Simulation summary

Crystal & Symmetry & Case & Method & Remark & Result \\
\hline
LaAl3Ge2 & P63/mmc & - & r²SCAN+rVV10 & - & DOS near E_F (about ±0.4 eV) 0.379 states/eV per atom \\
Sr3Ta4O12 & Im-3 & Ca substituting for Sr, 1 in 6 & GGA-PBEsol & - & DOS near E_F (about ±0.4 eV) 0.162 states/eV per atom \\
Sc4Au3Ge & R-3m & neutral Au vacancy (VAu) (next to 6 Au and 8 Sc), 32-atom simulation cell & r²SCAN+SOC & doubtful: the average over energy may be far from the value at the Fermi level itself, and can even change the other way & DOS near E_F (about ±0.4 eV) 0.728 states/eV per atom \\
ZrTaCo4 & F-43m & neutral Ta-on-Zr antisite defect (TaZr), 24-atom simulation cell & GGA-PBEsol & - & DOS near E_F (about ±0.4 eV) 1.352 states/eV per atom; spin polarisation of the electronic states near the Fermi level -14.62 %; total spin moment per cell 5.932 μB; largest on-site spin moment 0.454 μB \\
AlB2-type NbB2 & P6/mmm & Cd substituting for Nb, 1 in 8 & GGA-PBEsol & - & DOS near E_F (about ±0.4 eV) 0.328 states/eV per atom \\
copper germanide (Cu3Ge) & P63/mmc & - & AM05 & - & DOS near E_F (about ±0.4 eV) 0.266 states/eV per atom \\
MgSc2InN & P4/mmm & neutral Sc vacancy (VSc), 30-atom simulation cell & r²SCAN+D3(BJ) & - & DOS near E_F (about ±0.4 eV) 0.316 states/eV per atom \\
Hf2Zn2Ga & P4/mbm & - & r²SCAN & - & DOS near E_F (about ±0.4 eV) 0.420 states/eV per atom \\
Ru2NiCu & P2/m & - & HISS & - & DOS near E_F (about ±0.4 eV) 0.778 states/eV per atom \\
Sc2Pd2Ge3 & P21/m & neutral H interstitial (H_{i}), 28-atom simulation cell & r²SCAN+SOC & - & DOS near E_F (about ±0.4 eV) 0.410 states/eV per atom \\
NbMoW5 & Cm & - & optB88-vdW & - & DOS near E_F (about ±0.4 eV) 0.459 states/eV per atom \\
T′-phase lanthanum cuprate & - & Rh incorporated on the Cu sublattice (RhCu), site fraction 1/5 & HSE & doubtful: the cells may be in different spin or electronic states, so their differences needn't come from the stated change & DOS near E_F (about ±0.4 eV) 0.040 states/eV per atom; total spin moment per cell 5 μB \\
Sn5Se6 & C2/m & In incorporated on the Sn sublattice (InSn) (site 3 of 3), 5% In doping & rev-vdW-DF2 & - & DOS near E_F (about ±0.4 eV) 0.439 states/eV per atom \\
Ti6C5F & C2/m & - & HISS & - & DOS near E_F (about ±0.4 eV) 0.231 states/eV per atom \\
Ca2RhNi3Sb4 & C222 & Fe incorporated on the Ni sublattice (FeNi) (4-fold site), site fraction 1/9 & HSE03 & - & DOS near E_F (about ±0.4 eV) 0.420 states/eV per atom; spin polarisation of the electronic states near the Fermi level 1.40 %; total spin moment per cell 3.21 μB; largest on-site spin moment 3.166 μB \\
NbNi7 & P-6m2 & neutral Nb-on-Ni antisite defect (NbNi) (site 3 of 3), 24-atom simulation cell & HSE & doubtful: the average over energy may be far from the value at the Fermi level itself, and can even change the other way & DOS near E_F (about ±0.4 eV) 0.539 states/eV per atom \\
Sr6NiPt & P312 & - & r²SCAN+rVV10 & doubtful: the average over energy may be far from the value at the Fermi level itself, and can even change the other way & DOS near E_F (about ±0.4 eV) 0.641 states/eV per atom \\
Ti3Ru2Au & P4/mmm & neutral Ti-on-Au antisite, 24-atom cell & GGA-PBEsol & - & DOS near E_F (about ±0.4 eV) 0.779 states/eV per atom \\
SrPt2Zn3 & P6/mmm & - & BEEF-vdW & - & DOS near E_F (about ±0.4 eV) 0.378 states/eV per atom \\
Sc2Nb3Ge3 & Amm2 & Sb incorporated on the Ge sublattice (SbGe) (site 2 of 4), site fraction 1/12 & GGA-PBEsol & - & DOS near E_F (about ±0.4 eV) 0.546 states/eV per atom \\
TiAl2 & Cmmm & Ru substituting for Ti, 1 in 12 & SOGGA & - & DOS near E_F (about ±0.4 eV) 0.523 states/eV per atom \\
ZrTiSe4 & P2/m & Mo incorporated on the Zr sublattice (MoZr), site fraction 1/4 & r²SCAN+rVV10 & - & DOS near E_F (about ±0.4 eV) 0.251 states/eV per atom; spin polarisation of the electronic states near the Fermi level 44.14 %; total spin moment per cell 2.339 μB; largest on-site spin moment 1.689 μB \\
MoWRh6Al4 & I4/mmm & - & HSE & - & DOS near E_F (about ±0.4 eV) 0.236 states/eV per atom; frequency of the highest optical mode at Γ in the computed cell 402.8 cm-1; ΔH_mix relative to WRh3Al2 (P4/mmm) and MoRh3Al2 (P4/mmm) -2.313 meV per atom \\
Pd3As & P1 & neutral H interstitial (H_{i}), 32-atom simulation cell & MS1 & - & DOS near E_F (about ±0.4 eV) 0.387 states/eV per atom \\